DFT (r2SCAN) gives neutral V_Y (next to 2 P, 1 Si and 3 Te) in Y₄SiPTe₂ (space group P2/m) (32-atom host supercell) a mean outward relaxation of the nearest neighbours around the defect of 0.044 Å and a max. displacement of host atoms of 0.117 Å. r2SCAN+SOC gives Lu substituting for In (10-fold site) in tetragonal InTe (space group I4/mcm) (1 in 16) (remark: doubtful: the cell's symmetry or starting geometry may have kept it from a lower structure) an energy of substitution of -0.9 eV. DD-PBE0 gives N substituting for S (site 2 of 3) in Zr2TiS6 (space group P-3m1) (1 in 24) a theoretical largest energy gap near the Fermi level of 0.397 eV and a theoretical HOMO-LUMO energy gap ΔE_HL of 0.000 eV. r2SCAN+rVV10 gives NaFe₂BiO₆ (space group R3) a maximum spin magnetic moment on a single atom of 3.687 Bohr magnetons. GFN1-xTB (tight binding) predicts that Zr₂Ti₂Se₅S₃ (space group Cm) (remark: doubtful: it includes the strain energy of another functional's geometry) has a mixing energy relative to ZrTiSe₄ and ZrTiS₄ in the P2/m structure of -44.97 meV/atom. hybrid DFT (HSE06) gives neutral V_Ru (4-fold site) in CaRu₆P₄ (space group P-6m2) (33-atom host supercell) a DOS near E_F (about ±0.4 eV) of 0.348 states/eV per atom. MACE-MPA-0 (machine-learned potential) predicts that the (10-11) surface of Hf₂Zr₃N₄ (space group P-3m1) (5.4 Å thick film) has a surface formation energy of 2.1 J/m2. DFT-LDA gives the (010) surface of Cs₂BaCd₂O₄ (space group C2/m) (5.9 Å thick film) a VBM depth below vacuum of 3.5 eV. DFT (r2SCAN) gives Ag_Sc in wolframite-type scandium tantalate (12.5% Ag doping) a net μ_spin per cell of 2 Bohr magnetons and a maximum spin magnetic moment on a single atom of 0.810 Bohr magnetons. r2SCAN+D3(BJ) predicts that a sheet of ScBi2SbSe6 (space group Cm) (1 layer) has a theoretical minimum direct band gap of 1.523 eV. DFT (PBEsol) predicts that Sr3Ni3Ga4 (space group R3m) has a V/N of 21 Å³ per atom. DFT (PBEsol) predicts that Se_O in C-type yttrium oxide (site fraction 1/24) has a theoretical largest energy gap near the Fermi level of 3.078 eV and a theoretical HOMO-LUMO energy gap ΔE_HL of 3.078 eV. As measured, undoped Y2O3 (Ia-3) has a band gap of 5.6 eV (approximate). DFT (PBEsol) predicts that O_Cl (next to 1 Mg and 2 Mn) in a sheet of Mg₂MnCl₆ (site fraction 1/18) has a net μ_spin per cell of 14 Bohr magnetons and a maximum spin magnetic moment on a single atom of 4.432 Bohr magnetons. optB88-vdW predicts that Mn6Ge2P (space group P-62m) has a DOS near E_F (about ±0.4 eV) of 0.841 states/eV per atom, a degree of spin polarisation around E_F of 41.12 % and a maximum spin magnetic moment on a single atom of 2.565 Bohr magnetons. DFT (r2SCAN) gives Al₃GaSe₂S₂Te₂ (space group P1) (remark: doubtful: two programs disagree under PBEsol) an average nearest-neighbor distance ⟨d_NN⟩ of 2.374 Å. PET-OMat-S+D3(BJ) (machine-learned potential) gives W₂Mo₂S₂Te₅Se (space group Cm) a polycrystalline shear modulus in the Voigt-Reuss-Hill approximation of 28.97 GPa, a Hill-averaged Young's modulus of 72.30 GPa, a highest zone-center phonon frequency of the computed cell of 375.0 cm⁻¹, a mixing energy relative to WMoSSe₃ and WMoSTe₃ in the Pm structure of 1.564 meV/atom and a Poisson's ratio from the Hill-averaged bulk and shear moduli of 0.248.